Simulation summary

[HSE06] tetragonal germanium dioxide, Ge-site As, in its lowest form at each charge (remark: not checked against measurements): transition level ε(+/−) measured from the VBM = 3.66 eV, rate of change with pressure of ET − EV for the (+1/-1) level = 37 meV/GPa, pressure coefficient of the depth of the (+1/-1) charge transition level below the conduction band edge = 16 meV/GPa
[RPBE ΔSCF on r2SCAN+rVV10 geometries] bare NiAl (110) substrate, Cl atom (bonded to Al) of intact adsorbed AlCl3, coverage 1.08 per nm² (remark: not checked against measurements): Cl 2p3/2 binding energy plus the adsorbate-free surface's work function minus the 2p3/2 binding energy of Cl bonded to Al in gaseous AlCl3 = -3.18 eV
[CCSD(T)//PBE0-D3(BJ)] the gas-phase reaction Si2H6 + HF → SiH2(SiH3)F + H2: reaction enthalpy ΔHr at T = 298 K = -103.6 kJ/mol
[harmonic transition-state theory on RPBE//rev-vdW-DF2] surface decomposition of AlH3Br* to AlH3* + Br* on the Al termination of Al3Ta(110): log10(k1/s⁻¹), forward step, T = 200 °C = 11.6, log10(k1/s⁻¹), forward step, T = 300 °C = 11.9, log10(k1/s⁻¹), forward step, T = 400 °C = 12.1, log10 of the reverse rate constant in s⁻¹ at 300 °C, per site at unit coverages = 10.5
[HSE06 ΔSCF on r2SCAN geometries] zinc-blende GaAs (space group F-43m), Ti on Ga's site, charge +1, atom: As with 1 Ti at 2.47 Å and 3 Ga at 2.49 Å, 2.5 Å from the defect (remark: such values missed their lab check; one k-point can split like atoms by about 0.3 eV): As 3d BE shift vs. pristine crystal = 0.16 eV
[r2SCAN+rVV10] pseudomorphic Au on Rh(100), 2 monolayers: work function = 5.33 eV, minimum first-layer–substrate Rh distance = 2.86 angstrom, Bader atomic charge averaged over the first layer = -0.05 e, surface-layer spin moment per atom, magnitude, from Hirshfeld analysis = 0.00 μB, top-layer d-band centroid relative to the Fermi energy = -3.66 eV
[r2SCAN+rVV10] (101)-oriented SiO2 in the alpha-cristobalite phase with 4.9 surface F atoms per nm², etch step (*O)3SiF + HF(g) + HF(g) → (*O)2SiF2 + *OH + HF(g) (HF breaking the Si-O back bond, with a second HF as the proton's relay), 1.63 nm² cell (remark: this method missed its lab check on barriers): ΔE‡ relative to the adsorbed reactants = 0.95 eV, TS energy relative to isolated reactants = 0.20 eV, reverse activation energy relative to the adsorbed products = 0.53 eV
[r2SCAN] amorphous In-Ga-Zn oxide (In:Ga:Zn = 1:3:6), Zn atom (neighbours O at 1.83 and 1.85 Å; nearest metal Ga at 2.61 Å; 2.53 Å from the defect) at an O vacancy holding one H (charge 0; as H on metal; the missing O was bonded to 2 Ga and 1 Zn; nearest metals Ga at 1.8 Å, Zn at 2.0 Å, Ga at 2.4 Å, Zn at 2.5 Å and Zn at 3.1 Å) (remark: a learned potential made the glass; it may ionize in a larger cell; this form is never the stable one in HSE06): s-projected atomic spin population (PAW sphere) = 0.042 electrons, on-site p spin magnetisation within the PAW radius = 0.056 electrons, d-projected spin population within the atomic PAW sphere = 0.038 electrons
[DD-RSH-CAM] cubic boron arsenide (space group F-43m, No. 216), C interstitial (remark: a lower state may be missing; this method missed its lab check): q_max (stable charge states) = 1 e, lowest thermodynamically stable charge state = -1 e
[r2SCAN] TiN (space group Fm-3m), Ru migration by the vacancy mechanism, on N's site, paired with a vacancy of N (remark: this method missed its lab check): activation energy of diffusion at a fixed vacancy concentration = 2.75 eV
[HSE06 at r2SCAN's lattice] wurtzite GaN (space group P63mc), N on Ga's site, charge +1, C3v symmetry: average distance between the defect N atom and 3 neighboring N atoms = 1.444 angstrom
[r2SCAN+rVV10] MFM capacitor at V = 0 (film: Pca21 Hf0.5Zr0.5O2 (001), both electrodes: Mo (110)), 8 cation planes thick, ordered alloy, bcc Mo strained to fit the film, abrupt single-domain model, polarization counted from cubic fluorite, with 1/6 O added for each outermost cation at its top interface, polarized away from the top interface, planes counted from the interface that the polarization points away from (remark: not checked against measurements): cation ⟨q_Bader⟩ in cation layer 7 = 2.66 e, cation ⟨q_Bader⟩ in cation layer 8 = 2.27 e